- In₂ZnSe₄ (space group I4̄), cadmium-on-indium substitution (site 1 of 2), 1/10 substitution: DFT (PBEsol) lattice constant a 5.675 Å, lattice constant c 11.45 Å, mean distance from the doped site to its 4 nearest neighbours 2.631 Å, change in volume per atom -0.615 %
- ordered W₀.₅Mo₀.₅O₃ (space group Amm2): DFT (PBE) lattice constant a 7.450 Å, lattice constant b 5.559 Å, lattice constant c 5.598 Å
- Ge, substitutional arsenic atom, 1/32 substitution: r2SCAN meta-GGA lattice constant a 5.692 Å, mean distance from the doped site to its 4 nearest neighbours 2.513 Å, change in volume per atom 0.979 %
- HgZnSe2 (space group R3m), Au substituting for Hg, 1 in 7: DFT (PBE) lattice constant a 4.204 Å, lattice constant c 20.96 Å, mean distance from the doped site to its 4 nearest neighbours 2.580 Å, change in volume per atom -1.238 %